Computed values

alpha-alumina, Se substitutional on O, q = +4, off-site relaxation to a geometry resembling Se_i + neighboring vacancy by r2SCAN meta-GGA => on-site force constant of Se along the softest direction 9.6 eV/Å², on-site force constant of Se along the intermediate principal axis 30.8 eV/Å², largest eigenvalue of the on-site force-constant matrix of Se 35.3 eV/Å²